First-principles data

Calculations on the band of the Si-O stretch of OH bonded to Si (mixed with the motion of the slab's own bonds; the lower in wavenumber of 2 such; 4 modes per cell) at the reacting site before the step O-H* + SiMe3(NEt2) → O-SiMe2(NEt2)* + CH4 on amorphous SiO2 with 4.1 OH per nm² (1.5 nm² cell) with rev-vdW-DF2 (remark: such values missed their lab check in r2SCAN+rVV10; one small patch, and a learned potential made the glass) yield a harmonic wavenumber (intensity-weighted mean) of 935 cm-1.